Compound  Symmetry  Theory  Result
Mg2WN3  C2/c  r²SCAN  bandwidth of hyperbolic dispersion 0.54 eV; CIELAB chroma C*$_{ab}$ 14; L* 50; CIELAB a* 14; b* color value (+ yellow, − blue) 1; solar-weighted absorptance of a planar surface 72 %
Cu$_{3}$Sn  #194  r²SCAN  bandwidth of hyperbolic dispersion 0.00 eV; CIELAB chroma C*$_{ab}$ 3; L* 83.5; CIELAB a* -3; b* color value (+ yellow, − blue) 1; smallest principal value of ħω_p 7.36 eV
HfRhSn  #190  r²SCAN  bandwidth of hyperbolic dispersion 0.00 eV; CIELAB chroma C*$_{ab}$ 2; L* 76.7; CIELAB a* -2; b* color value (+ yellow, − blue) 1; smallest principal value of ħω_p 1.06 eV
Ca3AuN  Pm-3m  r²SCAN  bandwidth of hyperbolic dispersion 0.00 eV; CIELAB chroma C*$_{ab}$ 29; L* 45; CIELAB a* 15; b* color value (+ yellow, − blue) -25; smallest principal value of ħω_p 3.50 eV